DFT results

vdW-DF-C09 gives Hf₂CrPt in P4/mmm a computed E_gap of 0.00 eV.

HSE06+D3(BJ) predicts that TiS₂ in Pa3̄ has a computed E_gap of 0.00 eV. Experiment gives TiS2 (C6, P-3m1) an optical gap of 0.7 eV (298 K, Ti1+xS2, x near 0).

HSEsol predicts that Ti₈Si₂C₃N in Cm (+1.5% shear strain between [001] and [010]) has a computed E_gap of 0.00 eV.

M06-2X predicts that B₄SbAsP₂ in Pm (+1.5% shear strain between [010] and [001]) has a computed E_gap of 3.14 eV.

LAK gives TaPd in P4/nmm (-2% uniaxial strain along [100]) a computed E_gap of 0.00 eV.

WC gives CdCu in P4/mmm a computed E_gap of 0.00 eV.

HSE06 gives Sn₂BiScSe₂S₃ in Cm a computed E_gap of 0.99 eV.

PBEsol+DMFT predicts that Mn₂Mo₂Cr₃Ru in Pmmm (at 3 GPa) has a computed E_gap of 0.00 eV.

HSE06 gives Ag4Zn2TiGeS8 in C2 (on the lattice of Ag4Zn2TiGeSe8) a computed E_gap of 2.25 eV.

HSE06 predicts that Na5AgAs2S8 in Pm has a computed E_gap of 2.89 eV.

HSE06 gives In₆TaVO₈ in Pmm2 (-1.6% biaxial strain in the (001) plane) a computed E_gap of 1.80 eV.

DD-r²SCANH predicts that MgHgZnSe₃ in Imm2 (on the lattice of MgHgZnS3) has a computed E_gap of 2.26 eV.

HSE06@PBE gives MoSeTe in Cm (-1.5% biaxial strain in the (100) plane) a computed E_gap of 1.19 eV.

r²SCAN+rVV10 predicts that Sr2MnBr6 in R-3 has a computed E_gap of 3.42 eV.

DD-RSH-CAM gives SbSe₂ in C2/m (-2% biaxial strain in the (001) plane) a computed E_gap of 1.08 eV.

evGW0@r²SCAN gives Hf₃GeO₈ in Cmmm a computed E_gap of 2.86 eV.